Compound & Space group & Method & DOS within ~0.4 eV of E$_F$ [states/eV per atom] \\
\hline
Nb$_2$Si$_3$C$_5$ & P3m1 & BEEF-vdW & 0.359 \\